DFT results

1. hexagonal Ti₂WMoTe₈ (P-6m2), neutral V_Te (site 1 of 4), 48-atom cell, from the pure elements: rVV10 E_form 0.97 eV
2. orthorhombic NbW₃S₂Se₆ (Imm2), neutral Se_W (next to 4 S and 2 Se), 24-atom cell, from the pure elements: rev-vdW-DF2 (remark: doubtful: it includes the strain energy of another functional's geometry) E_form 4.27 eV
3. In2Ga3P4As (Imm2), neutral P interstitial, 30-atom cell, from the pure elements: mBEEF (remark: doubtful: it includes the strain energy of another functional's geometry) E_form 3.09 eV
4. tetragonal La₂Pd₄As₃Te (P-4m2), neutral V_As (5-fold site), 30-atom cell, from the pure elements: r2SCAN E_form 2.26 eV
5. trigonal Sc₃RuCoGa₄ (P3), neutral V_Sc, 27-atom cell, from the pure elements: PBEsol E_form 3.31 eV
6. hexagonal Co₄Ni₃ (P6₃/m), neutral V_Ni, 28-atom cell, Ni-rich: PBEsol E_form 1.86 eV
7. tetragonal PtAl₄Si (P4/mmm), neutral V_Pt, 24-atom cell, from the pure elements: r2SCAN E_form 5.18 eV
8. LaCr6S8 (R-3), neutral B interstitial, 30-atom cell, from the pure elements: HSE06 (remark: doubtful: it includes the strain energy of another functional's geometry) E_form 3.12 eV
9. tetragonal BaAu₂O₂ (I4₁/amd), neutral V_Ba, 30-atom cell, from the pure elements: HSE06 (remark: doubtful: it includes the strain energy of another functional's geometry) E_form 6.53 eV
10. orthorhombic TaIrSi (Pnma), neutral Cᵢ, 24-atom cell, from the pure elements: PBEsol E_form 1.91 eV
11. Zr6RuSn2 (P-62m), neutral Sn vacancy, 27-atom cell, from the pure elements: PBEsol E_form 3.60 eV
12. tetragonal YAuBi₂ (P4/mmm), neutral V_Y, 32-atom cell, from the pure elements: r2SCAN+SOC E_form 1.86 eV